Calculated properties

According to rev-vdW-DF2 with HSE06 band edges, P on the Se site (PSe) in ordered Mg0.5Zn0.5Se [#115] (an ordered alloy, with the pure elements as reservoirs) (remark: not checked against measurements) has a defect formation energy at mid-gap of 2.00 eV and an equilibrium charge state for a mid-gap Fermi level of -1 e.